Simulation summary

hydroxylated monoclinic HfO2 (-111) facet with 2.3 terminal OH and 2.3 μ-OH groups per nm², surface O atom (bonded to Hf, and to Hf of the adsorbate; 0.3 Å above the adsorbate-free surface's top heavy atom) beside the adsorbed product of the step O-H* + O-Hf(NMe2)3* → (O)2Hf(NMe2)2* + HNMe2 (earlier: Hf(NMe2)4 binds at O-H and loses NMe2 as HNMe2), at a coverage of 0.76/nm² by HSE06 ΔSCF on r2SCAN+rVV10 geometries (remark: its lab check passed, but had no case like this; the product may have lower forms) -> O 1s XPS binding energy referred to the vacuum level of the surface before adsorption and calibrated to a single measured peak 533.93 eV, O 1s chemical shift referenced to the substrate's own O 1s line -1.26 eV
bare bixbyite In2O3(111), surface O atom (bonded to 3 In, and to Hf of the adsorbate; 0.1 Å above the adsorbate-free surface's top heavy atom) beside the adsorbed product of the step HfCl4 → HfCl3* + Cl*, coverage 0.56 per nm² by PBEsol ΔSCF on r2SCAN+rVV10 geometries (remark: its lab check passed, but had no case like this; the product may have lower forms) -> O 1s XPS binding energy referred to the vacuum level of the surface before adsorption and calibrated to a single measured peak 534.96 eV, O 1s chemical shift referenced to the substrate's own O 1s line -0.15 eV
adsorbate-free Mo(110), O atom (bonded to S, and to Mo of the surface; one of 2 alike) of intact adsorbed MeSO3H, at a coverage of 0.89/nm² by PBEsol ΔSCF on r2SCAN+rVV10 geometries (remark: its lab check passed, but had no case like this; at best metastable, as a reacted form is lower) -> O 1s binding energy (referenced to the Fermi level, calibrated to one measured line) 533.10 eV
am-SiO2 with a surface OH concentration of 4.1 per nm², O atom (in a molecule with no bond to the surface; bonded to C; one of 6 alike) of intact adsorbed dicobalt hexacarbonyl tert-butylacetylene, at a coverage of 0.69/nm² by PBEsol ΔSCF on r2SCAN+rVV10 geometries (remark: its lab check passed, but had no case like this; one small patch, and a learned potential made the glass; the surface is metastable, as it has a lower form) -> O 1s XPS binding energy referred to the vacuum level of the surface before adsorption and calibrated to a single measured peak 538.91 eV, O 1s chemical shift referenced to the substrate's own O 1s line 0.75 eV
bare Cu(111), O atom (bonded to 3 Cu of the surface) of reacted HO2 (split into OH (on Cu) and O (on Cu)), coverage 1.14 per nm² by PBEsol ΔSCF on r2SCAN+rVV10 geometries (remark: other products may be lower) -> O 1s binding energy (referenced to the Fermi level, calibrated to one measured line) 528.99 eV
pristine α-Al2O3(0001), surface O atom (bonded to 5 Al; 2.1 Å below the adsorbate-free surface's top heavy atom) beside reacted trisilylamine (split into H8NSi3 (on Al and O) and H (on Al)), at a coverage of 0.73/nm² by HSE06 ΔSCF on r2SCAN+rVV10 geometries (remark: its lab check passed, but had no case like this; other products may be lower) -> O 1s XPS binding energy referred to the vacuum level of the surface before adsorption and calibrated to a single measured peak 535.75 eV, O 1s chemical shift referenced to the substrate's own O 1s line 0.51 eV
adsorbate-free Al(111), O atom (bonded to O, and to Al of the surface; one of 2 alike) of intact adsorbed O3, at a coverage of 0.91/nm² by RPBE ΔSCF on r2SCAN+rVV10 geometries (remark: its lab check passed, but had no case like this; at best metastable, as a reacted form is lower) -> O 1s binding energy (referenced to the Fermi level, calibrated to one measured line) 530.71 eV
Ru(0001), with a quarter layer of O in hcp hollows (2×2), surface O atom (bonded to 3 Ru, and to W of the adsorbate; level with the adsorbate-free surface's top heavy atom) beside reacted WOCl4 (split into Cl3OW (on O and Ru) and Cl (on Ru)), coverage 0.99 per nm² by RPBE ΔSCF on r2SCAN+rVV10 geometries (remark: its lab check passed, but had no case like this; other products may be lower) -> O 1s binding energy (referenced to the Fermi level, calibrated to one measured line) 530.50 eV
bare Ir(111), O atom (bonded to C, and to Ir of the surface) of intact adsorbed CoCp(CO)2, coverage 0.98 per nm² by r2SCAN ΔSCF on r2SCAN+rVV10 geometries (remark: its lab check passed, but had no case like this; partly dissociated, with a bond stretched by over 18%; at best metastable, as a reacted form is lower) -> O 1s binding energy (referenced to the Fermi level, calibrated to one measured line) 530.40 eV
pristine am-InGaZnO4 surface, surface O atom (bonded to Ga, and to Si of the adsorbate; 0.5 Å below the adsorbate-free surface's top heavy atom) beside reacted Si2Cl6 (split into Cl5Si2 (on O and Zn) and Cl (on Ga)), at a coverage of 0.86/nm² by HSE06 ΔSCF on r2SCAN+rVV10 geometries (remark: its lab check passed, but had no case like this; one small patch, and a learned potential made the glass; other products may be lower) -> O 1s XPS binding energy referred to the vacuum level of the surface before adsorption and calibrated to a single measured peak 537.14 eV, O 1s chemical shift referenced to the substrate's own O 1s line 1.09 eV
bare monoclinic ZrO2(-111) by r2SCAN ΔSCF on r2SCAN+rVV10 geometries (remark: its lab check passed, but had no case like this) -> bulk-like O 1s binding energy at about 4 Å depth (vacuum-level reference, calibrated using one measured line) 535.15 eV
hydroxylated tetragonal SrTiO3(001), SrO-ended, with 3.3 OH that bridge two Sr and 3.3 lattice OH per nm², surface O atom (bonded to 2 Ti and 4 Sr; 3.3 Å below the surface's top heavy atom; one of 12 alike) by r2SCAN ΔSCF on r2SCAN+rVV10 geometries (remark: its lab check passed, but had no case like this; the real surface's full reconstruction is left out; the surface is metastable, as it has a lower form) -> O 1s CEBE (vs. vacuum, calibrated to one measured line) 532.76 eV, O 1s chemical shift referenced to the substrate's own O 1s line 0.28 eV, O 1s BE shift from the substrate line (initial-state part only) 0.16 eV, screening component of the substrate-referenced oxygen 1s binding-energy shift 0.12 eV
a-Al2O3/a-InGa3Zn2O8 stack, mean line of the regular O atoms inside the amorphous Al2O3 in a stack by PBEsol ΔSCF on HSE06 geometries (remark: one small model of the interface; includes this model's interface dipole) -> energy of the O 1s core level below the valence band maximum (VBM) of amorphous InGa3Zn2O8, calibrated to a single measured line 529.40 eV
(0001) face of wurtzite-structure ZnO after hydroxylation, carrying 5.6 OH bridges per nm², surface O atom (bonded to Zn, and to Sn of the adsorbate; accepting an H bond from O; 0.5 Å above the adsorbate-free surface's top heavy atom) beside the adsorbed product of the step O-H* + Sn(NMe2)4 → O-Sn(NMe2)3* + HNMe2, at a coverage of 0.92/nm² by HSE06 ΔSCF on r2SCAN+rVV10 geometries (remark: its lab check passed, but had no case like this; the slab has an unscreened polarization field; the slab's own field lowers the top's lines by roughly 0.2 eV against the substrate's; the product may have lower forms) -> O 1s XPS binding energy referred to the vacuum level of the surface before adsorption and calibrated to a single measured peak 532.11 eV, O 1s chemical shift referenced to the substrate's own O 1s line -1.00 eV
pristine GaN (10-10) facet, O atom (in ClMoO2; bonded to Mo) of the adsorbed product of the step MoO2Cl2 → MoO2Cl* + Cl*, at a coverage of 1.01/nm² by PBEsol ΔSCF on r2SCAN+rVV10 geometries (remark: its lab check passed, but had no case like this; the product may have lower forms; less sure, as electrons probably drifted into a level that the hole pulls down) -> O 1s XPS binding energy referred to the vacuum level of the surface before adsorption and calibrated to a single measured peak 536.15 eV
bare hexagonal La2O3(0001) surface, surface O atom (bonded to 4 La; 1.0 Å below the adsorbate-free surface's top heavy atom) beside the adsorbed product of the step Hf(NMe2)4 → Hf(NMe2)3* + NMe2*, at a coverage of 0.83/nm² by HSE06 ΔSCF on r2SCAN+rVV10 geometries (remark: its lab check passed, but had no case like this; the product may have lower forms; a little less sure, as it converged slowly) -> O 1s XPS binding energy referred to the vacuum level of the surface before adsorption and calibrated to a single measured peak 532.95 eV